DFT results

Within DFT-r2SCAN, grain-boundary self-diffusion of Ir along the Σ5 (310)[001] STGB in fcc Ir (remark: this method missed its lab check) is found to have a v_Ir migration energy, [001] direction of 1.43 eV, a v_Ir migration energy, [1-30] direction of 1.54 eV, an Ir self-interstitial migration energy along [001] of 0.46 eV and an Ir self-interstitial migration energy along [1-30] of 0.40 eV.